Simulation summary

β-aluminum fluoride by r2SCAN => E_form -3.9 eV per atom [experimental value: AlF3 (R-3c): formation enthalpy = -1504 kJ/mol (298 K)]